Simulation summary

Task: estimate the r2SCAN+D3(BJ) result for Al<sub>2</sub>Ge<sub>4</sub>O<sub>11</sub> (space group P-1, no. 2).
Answer: conduction-band effective mass 0.44 m_0

Q: What does PBEsol give for ordered PbS<sub>0.5</sub>Se<sub>0.5</sub> (space group P4/mmm, no. 123)?
A: The average volume per atom is 27 Å^3/atom.